First-principles data

crystal, space group, case, theory, surface formation energy [J/m2]
Zn₂SrSb₂(0001) surface, P3̄m1, -, r2SCAN+rVV10, 0.46
Zn2TeS, Pna21, (210) surface, r2SCAN+rVV10, 0.47